wurtzite AlN alloyed with Sc at 12.5% of the cation sites, fully relaxed Al42Sc6N48 supercell, one special quasi-random structure; DFT-r2SCAN; ε11^S (static, ⊥ c) 8.42; static dielectric constant along c at fixed strain 10.41
Mg-Hf co-doped wurtzite GaN with 4.17% Mg and 4.17% Hf on the cation sites, fully relaxed Ga44Mg2Hf2N48 supercell, one special quasi-random structure; DFT-PBEsol (remark: not checked against measurements); ε11^S (static, ⊥ c) 10.25; static dielectric constant along c at fixed strain 11.58
In-Gd co-doped wurtzite AlN with 4.17% In and 4.17% Gd on the cation sites, fully relaxed Al44In2Gd2N48 supercell, one special quasi-random structure; DFT-HSE06; ε11^S (static, ⊥ c) 8.25; static dielectric constant along c at fixed strain 9.80
Mg-Ti co-doped wurtzite Al0.67Sc0.33N with 4.17% Mg and 4.17% Ti on the cation sites, fully relaxed Al28Sc16Ti2Mg2N48 supercell, one special quasi-random structure; DFT-PBEsol; ε11^S (static, ⊥ c) 10.33; static dielectric constant along c at fixed strain 15.02
Ca-Hf co-doped wurtzite GaN with 4.17% Ca and 4.17% Hf on the cation sites, fully relaxed Ga44Ca2Hf2N48 supercell, one special quasi-random structure; DFT-r2SCAN (remark: not checked against measurements); ε11^S (static, ⊥ c) 9.93; static dielectric constant along c at fixed strain 11.31
wurtzite-structure AlN with 6.25% cation-site occupancy by silicon and 2.08% charge-compensating metal-site vacancies, (0001) thin film under -1% biaxial strain, one quasirandom Al44Si3N48 supercell; r²SCAN+rVV10 (remark: not checked against measurements); ε11^S (static, ⊥ c) 7.77; static dielectric constant along c at fixed strain 9.13
wurtzite AlN with Ca on 16.7% of the cation sites and Si on 16.7% of the cation sites, (0001) film at 0% biaxial strain, one quasi-random Al32Ca8Si8N48 cell; DFT-PBEsol (remark: not checked against measurements); ε11^S (static, ⊥ c) 9.70; static dielectric constant along c at fixed strain 11.50
wurtzite GaN with B on 2.08% of the cation sites, stress-free, one quasi-random Ga47BN48 cell; r²SCAN+rVV10 (remark: not checked against measurements); ε11^S (static, ⊥ c) 9.62; static dielectric constant along c at fixed strain 10.59
wurtzite AlN with Zn on 8.33% of the cation sites and Ti on 8.33% of the cation sites, (0001) film at -3% biaxial strain, one quasi-random Al40Zn4Ti4N48 cell; DFT-r2SCAN (remark: not checked against measurements); ε11^S (static, ⊥ c) 8.37; static dielectric constant along c at fixed strain 10.46
wurtzite GaN with Hf on 6.25% of the cation sites and compensating vacancies on 2.08% of the cation sites, stress-free, one quasi-random Ga44Hf3N48 cell; DFT (LDA) (remark: not checked against measurements); ε11^S (static, ⊥ c) 10.19; static dielectric constant along c at fixed strain 11.54
wurtzite GaN alloyed with Sc at 41.7% of cation sites, with Sc filling contiguous (0001) planes in turn, no external stress, supercell composition Ga28Sc20N48; r²SCAN+rVV10 (remark: not checked against measurements); ε11^S (static, ⊥ c) 11.16; static dielectric constant along c at fixed strain 12.08
wurtzite-structure Al0.75Sc0.25N with 6.25% cation-site occupancy by zirconium and 2.08% charge-compensating metal-site vacancies, (0001) thin film under -3% biaxial strain, one quasirandom Al32Sc12Zr3N48 supercell; DFT (LDA) (remark: not checked against measurements); ε11^S (static, ⊥ c) 9.87; static dielectric constant along c at fixed strain 13.78
Sr-Ti co-doped wurtzite GaN with 4.17% Sr and 4.17% Ti on the cation sites, fully relaxed Ga44Sr2Ti2N48 supercell, one special quasi-random structure; DFT-r2SCAN (remark: not checked against measurements); ε11^S (static, ⊥ c) 10.30; static dielectric constant along c at fixed strain 11.59
wurtzite AlN with La on 33.3% of the cation sites, (0001) film at -2% biaxial strain, one quasi-random Al32La16N48 cell; r²SCAN+rVV10 (remark: not checked against measurements); ε11^S (static, ⊥ c) 15.66; static dielectric constant along c at fixed strain 17.64
Zn-Ta co-doped wurtzite AlN with 33.3% Zn and 16.7% Ta on the cation sites, fully relaxed Al24Zn16Ta8N48 supercell, one special quasi-random structure; DFT-PBEsol (remark: functionals disagree widely); ε11^S (static, ⊥ c) 11.20; static dielectric constant along c at fixed strain 20.88
Be-doped wurtzite AlN with 18.8% cation substitution and compensating N vacancies on 6.25% of N sites, fully relaxed Al39Be9N45 supercell, one special quasi-random structure; r²SCAN+rVV10; ε11^S (static, ⊥ c) 7.71; static dielectric constant along c at fixed strain 9.11
Zn-Zr co-doped wurtzite GaN with 4.17% Zn and 4.17% Zr on the cation sites, fully relaxed Ga44Zn2Zr2N48 supercell, one special quasi-random structure; DFT-r2SCAN (remark: not checked against measurements); ε11^S (static, ⊥ c) 10.01; static dielectric constant along c at fixed strain 11.33
Mg-doped wurtzite GaN with 18.8% cation substitution and compensating N vacancies on 6.25% of N sites, fully relaxed Ga39Mg9N45 supercell, one special quasi-random structure; DFT-PBEsol (remark: not checked against measurements); ε11^S (static, ⊥ c) 10.57; static dielectric constant along c at fixed strain 11.67
wurtzite GaN alloyed with Gd at 33.3% of the cation sites, (0001) thin film under +2% biaxial strain, one quasirandom Ga32Gd16N48 supercell; r²SCAN+rVV10 (remark: not checked against measurements); ε11^S (static, ⊥ c) 12.55; static dielectric constant along c at fixed strain 16.38
wurtzite AlN alloyed with In at 25% of the cation sites, fully relaxed Al36In12N48 supercell, one special quasi-random structure; r²SCAN+rVV10; ε11^S (static, ⊥ c) 8.75; static dielectric constant along c at fixed strain 10.15
Mg-Zr co-doped wurtzite AlN with 16.7% Mg and 16.7% Zr on the cation sites, (0001) thin film under -1% biaxial strain, one quasirandom Al32Mg8Zr8N48 supercell; r²SCAN+rVV10 (remark: not checked against measurements); ε11^S (static, ⊥ c) 9.37; static dielectric constant along c at fixed strain 12.27
wurtzite AlN alloyed with B at 4.17% of the cation sites, (0001) thin film under +1% biaxial strain, one quasirandom Al46B2N48 supercell; r²SCAN+rVV10 (remark: not checked against measurements); ε11^S (static, ⊥ c) 8.21; static dielectric constant along c at fixed strain 9.49
wurtzite-structure AlN with 6.25% cation-site occupancy by germanium and 2.08% charge-compensating metal-site vacancies, fully relaxed Al44Ge3N48 supercell, one special quasi-random structure; DFT-r2SCAN; ε11^S (static, ⊥ c) 7.95; static dielectric constant along c at fixed strain 9.95
wurtzite Al0.75Sc0.25N alloyed with Y at 8.33% of the cation sites, (0001) thin film under 0% biaxial strain, one quasirandom Al32Sc12Y4N48 supercell; r²SCAN+rVV10 (remark: not checked against measurements); ε11^S (static, ⊥ c) 9.71; static dielectric constant along c at fixed strain 13.29
Na-Ga co-doped wurtzite ZnO with 4.17% Na and 4.17% Ga on the cation sites, fully relaxed Zn44Na2Ga2O48 supercell, one special quasi-random structure; DFT (LDA) (remark: not checked against measurements); ε11^S (static, ⊥ c) 9.19; static dielectric constant along c at fixed strain 9.98
Mg-Si co-doped wurtzite Al0.75Sc0.25N with 4.17% Mg and 4.17% Si on the cation sites, fully relaxed Al32Sc12Si2Mg2N48 supercell, one special quasi-random structure; DFT-r2SCAN; ε11^S (static, ⊥ c) 9.16; static dielectric constant along c at fixed strain 12.18
Ca-Ta co-doped wurtzite GaN with 4.17% Ca and 2.08% Ta on the cation sites, fully relaxed Ga45Ca2TaN48 supercell, one special quasi-random structure; DFT (LDA) (remark: not checked against measurements); ε11^S (static, ⊥ c) 10.14; static dielectric constant along c at fixed strain 11.32
wurtzite AlN with O on 6.25% of the anion sites and compensating vacancies on 2.08% of the cation sites, (0001) film at +1% biaxial strain, Al47N45O3 cell; DFT (LDA) (remark: not checked against measurements); ε11^S (static, ⊥ c) 8.00; static dielectric constant along c at fixed strain 9.94
wurtzite Al0.67Sc0.33N alloyed with Y at 16.7% of the cation sites, (0001) thin film under 0% biaxial strain, one quasirandom Al24Sc16Y8N48 supercell; r²SCAN+rVV10 (remark: not checked against measurements); ε11^S (static, ⊥ c) 10.64; static dielectric constant along c at fixed strain 15.77
Sr-Hf co-doped wurtzite AlN with 8.33% Sr and 8.33% Hf on the cation sites, fully relaxed Al40Sr4Hf4N48 supercell, one special quasi-random structure; DFT-PBEsol; ε11^S (static, ⊥ c) 9.70; static dielectric constant along c at fixed strain 12.24
Mg-W co-doped wurtzite AlN with 6.25% Mg and 2.08% W on the cation sites, fully relaxed Al44Mg3WN48 supercell, one special quasi-random structure; DFT-r2SCAN; ε11^S (static, ⊥ c) 8.13; static dielectric constant along c at fixed strain 9.92
Zn-Hf co-doped wurtzite Al0.75Sc0.25N with 2.08% Zn and 2.08% Hf on the cation sites, fully relaxed Al34Sc12HfZnN48 supercell, one special quasi-random structure; DFT-PBEsol; ε11^S (static, ⊥ c) 9.79; static dielectric constant along c at fixed strain 13.10